Compound, Symmetry, Case, Theory, Remark, Result
HfMoSb4, Cm, "(010) surface, 9.0 Å film", vdW-DF3-opt1, doubtful: it includes the strain energy of another functional's geometry, surface energy γ 1.37 J m⁻²
BiBr3, R-3, -, r2SCAN+D3(BJ), -, calculated bandgap energy 3.14 eV
hexagonal Sc2NbB6, P6/mmm, -, TPSS, -, electronic DOS in a window of about ±0.4 eV centered on the Fermi energy 0.190 states/eV per atom
hexagonal Ni3ZnSi2, P6/mmm, "neutral v_Zn, 36-atom cell", r2SCAN, -, electronic DOS in a window of about ±0.4 eV centered on the Fermi energy 0.433 states/eV per atom
CoNiW2P4, P-3m1, "neutral Ni-on-Co antisite, 32-atom cell", HISS, -, electronic DOS in a window of about ±0.4 eV centered on the Fermi energy 0.212 states/eV per atom
orthorhombic ordered Rb0.5K0.5Au(010) slab, Amm2, 7.0 Å film, PBEsol, -, E_vac − E_VBM 2.36 eV
rhombohedral ordered Hf0.2Ti0.8C, R-3m, "neutral v_C (site 3 of 3), 40-atom cell", r2SCAN, -, electronic DOS in a window of about ±0.4 eV centered on the Fermi energy 0.187 states/eV per atom
BeZn3S2Se2, R3m, -, SevenNet-0 (machine-learned potential), -, G_VRH 29.49 GPa; E_VRH 77.31 GPa; C11 112.7 GPa; C12 47.70 GPa; C13 42.35 GPa; C33 123.4 GPa